First-principles data

Np3Si2 (space group P4/mbm, #127) by r²SCAN → distance between nearest silicon atoms 2.40 Å, shortest Np–Si distance 3.05 Å
MgWPd6 (space group P4/mmm, #123) by r²SCAN → distance between nearest palladium atoms 2.69 Å, shortest W–Pd distance 2.72 Å, shortest Mg–Pd distance 2.76 Å
Sr2Au2Bi3 (space group C2/m) by r2SCAN+rVV10 → shortest Au–Bi distance 2.97 Å, shortest Sr–Au distance 3.26 Å
C6H12N2O7Te (space group P-1, #2) by r2SCAN+rVV10 → shortest H–O distance 0.98 Å, shortest H–N distance 1.01 Å, shortest C–H distance 1.08 Å, shortest C–O distance 1.25 Å, shortest C–N distance 1.33 Å, distance between nearest carbon atoms 1.39 Å
Tl2SrCuCl5 (space group Cmc2_1, #36) by r2SCAN+rVV10 → shortest Cu–Cl distance 2.27 Å, shortest Sr–Cl distance 2.85 Å, shortest Tl–Cl distance 3.12 Å
Mn2Si (space group Immm, #71) by r²SCAN → distance between nearest manganese atoms 2.48 Å, shortest Mn–Si distance 2.57 Å
Ag5Zn8 (space group I-43m) by r²SCAN → shortest Ag–Zn distance 2.63 Å
La2Cu2O5 (space group C2/m, #12) by r2SCAN+U → shortest Cu–O distance 1.88 Å, shortest La–O distance 2.39 Å